## ZrNb2Fe9(0001) surface (R-3m)
r²SCAN results
energy of fluorine adsorption with the regularized-restored SCAN (r²SCAN) functional: -2.055 eV

## HfCoZn (Cmcm), (130) surface
r²SCAN results
energy of fluorine adsorption with the regularized-restored SCAN (r²SCAN) functional: -2.364 eV

## Zr6ZnN (P-1)
r²SCAN results
remark: −2.94 eV and −3.22 eV on other faces
energy of fluorine adsorption with the regularized-restored SCAN (r²SCAN) functional: -2.926 eV